Calculated properties

Task: estimate the PBEsol+D3(BJ) result for RbKBr2F2 [Cmcm, #63] (+1.5% (100) biaxial strain).
Answer: strain-induced change in total energy 2.291 meV atom⁻¹ and half-trace of the in-plane stress tensor (compression negative) 1.002 GPa

Task: estimate the r2SCAN+SOC result for AgAu2TeSe3I [Cm, #8] (uniaxial strain ∥ [001]: -1.5%).
Answer: strain-induced change in total energy 0.134 meV atom⁻¹ and tension-positive uniaxial stress -0.086 GPa